compound  space group  functional  formation energy [eV/atom]
tetragonal Mg<sub>3</sub>AgIn<sub>12</sub>  P4/mmm  DFT (r2SCAN)  -0.04
monoclinic Co<sub>4</sub>Ni<sub>3</sub>Pd  C2/m  DFT (r2SCAN)  0.04
monoclinic K<sub>2</sub>PaNpS<sub>4</sub>  P2/m  r2SCAN+rVV10  -1.84
monoclinic ordered Ta<sub>0.5</sub>Nb<sub>2.5</sub>Ru<sub>2</sub>  C2/m  DFT (r2SCAN)  -0.29
tetragonal Cu<sub>7</sub>Ag  P4/mmm  DFT (r2SCAN)  0.06
tetragonal BaLaCo<sub>4</sub>As<sub>4</sub>  P4/mmm  DFT (r2SCAN)  -0.69
tetragonal Sc<sub>2</sub>Fe  I4/mmm  DFT (r2SCAN)  0.03
orthorhombic Ti<sub>4</sub>TaCo  Cmmm  DFT (r2SCAN)  -0.04